amorphous HfO2 film surface with an areal OH density of 6.7/nm², reaction O-H* + HfCp2Me2 → O-Hf(C5H5)Me2* + CpH (HfCp2Me2 = bis(cyclopentadienyl)dimethylhafnium) at a full inhibitor layer of trimethoxy(propyl)silane (bound by Si(nPr)(OMe)3 + H* → SiC5H13O2* + CH4O; 2.5 per nm²), less one molecule per cell,, slab cell with a surface area of 1.19 nm² / r2SCAN+rVV10 (remark: not checked against measurements; one patch of a glass that a learned potential made) / reaction energy from the separated reactants to the adsorbed products 0.13 eV / ΔE, separated reactants → separated products 0.32 eV
TiN(100) (clean surface), reaction [C2H5S]* + Ru(tmm)(CO)3 → [C2H5S]Ru(tmm)(CO)2* + CO (Ru(tmm)(CO)3 = tricarbonyl(trimethylenemethane)ruthenium) at a full inhibitor layer of ethanethiol (bound by EtSH → C2H5S* + ½ H2; 5.0 per nm²), less one molecule per cell,, slab cell with a surface area of 1.78 nm² / r2SCAN+rVV10 (remark: not checked against measurements) / reaction energy from the separated reactants to the adsorbed products 0.51 eV
SiBrCl3_ads → SiBrCl2_ads + Cl_ads on silicon-terminated Mo3Si(110) / RPBE//rev-vdW-DF2 (remark: not checked against measurements; an adsorbed state has a lower form, perhaps behind a barrier) / energy of reaction with all species adsorbed separately -0.97 eV
SiHCl3* → SiCl3* + H* on the Si-terminated C54-TiSi2(111) surface / optB88-vdW//rev-vdW-DF2 (remark: not checked against measurements; an adsorbed state has a lower form, perhaps behind a barrier; a pose with a barely broken bond is lower) / energy of reaction with all species adsorbed separately -0.62 eV
Ru(0001), with a full layer of H in fcc hollows, reaction HfCp(NMe2)3 → Hf(C5H5)(NMe2)2* + NMe2* (HfCp(NMe2)3 = (cyclopentadienyl)tris(dimethylamido)hafnium), 1.01 nm² cell / r2SCAN+rVV10 (remark: not checked against measurements) / reaction energy from the separated reactants to the adsorbed products -0.02 eV
biaxially strained (−3.0%) clean Si(001)-(2×1), reaction Sb (adatom) + Si (top layer) → Sb (top layer) + Si (adatom) (an adatom's exchange into the top layer), lateral cell area of 2.22 nm² / RPBE//r2SCAN+rVV10 (remark: not checked against measurements) / reaction energy (negative = exothermic) -0.13 eV
surface reaction Al(CH3CH(CH2)CH3)2Cl(ads) → Al(CH3CH(CH2)CH3)2(ads) + Cl(ads) on Al3Ta(110) with Al termination / optB88-vdW//rev-vdW-DF2 (remark: this method puts whole depositions too far uphill; a pose with a barely broken bond is lower) / energy of reaction with all species adsorbed separately 0.36 eV
α-cristobalite SiO2(101) terminated by 4.9 non-geminal single silanol groups per nm², reaction Y-O-H* + Hf(NMe2)4 → Y-O-Hf(NMe2)3* + HNMe2 (next cycle's ligand exchange; following O-H* + YCp3 → O-Y(C5H5)2* + CpH and then O-Y(C5H5)2* + H2O → O-Y(C5H5)(OH)* + CpH and then O-Y(C5H5)(OH)* + H2O → O-Y(OH)2* + CpH; the grafted Y is bonded to three O and one OH of the surface), lateral cell area of 1.63 nm² / r2SCAN+rVV10 (remark: not checked against measurements; a surface group had already gained or lost an atom, unlike in the equation; other bonds change too; the reference surface relaxed to a lower form; the starting fragment isn't quite the equation's) / energy of reaction between isolated reactants and isolated products -2.99 eV
CH2NH* → CH2* + NH* on Ni(111) / optB88-vdW//rev-vdW-DF2 (remark: not checked against measurements) / energy of reaction with all species adsorbed separately -0.47 eV
Mo (110), bare, reaction Mo-[C5H13O2Si]* + MoO2Cl2 → Mo-MoOCl2(O[C5H13O2Si])* at a full inhibitor layer of trimethoxy(propyl)silane (bound by Si(nPr)(OMe)3 → SiC5H13O2* + CH2O* + ½ H2; 2.0 per nm²), slab cell with a surface area of 1.54 nm² / optB88-vdW//r2SCAN+rVV10 (remark: not checked against measurements) / reaction energy from the separated reactants to the adsorbed products -1.88 eV
W (110), bare, reaction MeSO3H → O3SMe* + H* (by O-H scission; MeSO3H = methanesulfonic acid), slab cell with a surface area of 1.13 nm² / rev-vdW-DF2//r2SCAN+rVV10 (remark: not checked against measurements) / reaction energy to the adsorbed products relative to the separated reactants (annealed surface) -2.77 eV
Mo(NH3)I* rearrangement to Mo(NH2)(HI)* over Mo/N-terminated β-Mo2N(001) / RPBE//rev-vdW-DF2 (remark: this method puts whole depositions too far uphill) / energy of reaction with all species adsorbed separately 1.43 eV